## InGaZnO4 in the amorphous phase, Zn atom (neighbours O at 1.86, 1.87 and 1.92 Å; nearest metal Zn at 3.08 Å; 2.21 Å from the defect) at an O vacancy (charge +2; the missing O was bonded to 1 In, 1 Ga and 1 Zn; nearest metals In at 2.1 Å, Zn at 2.2 Å, Ga at 2.4 Å, Zn at 2.9 Å and Zn at 3.0 Å)
r2SCAN ΔSCF results
remark: not checked against measurements; a learned potential made the glass; without the cell's charged background, about 0.2 eV higher per unit of positive charge
Zn 2p core-level shift (CLS) from the mean Zn binding energy in the pristine film: 0.53 eV

## α-cristobalite SiO2(101) with 4.9 single silanols per nm², etch step (*O)SiF3 + CH3F(g) → *OCH3 + SiF4(g) (CH3F breaking the last Si-O back bond; once the site has reacted with 2 HF), 1.63 nm² cell
RPBE//r2SCAN+rVV10 results
remark: r2SCAN+rVV10 missed its lab check on barriers; a higher saddle may lie on the way; the saddle covers only a later part of the step; the saddle covers only part of the step
Ea,rev (from adsorbed products): 3.35 eV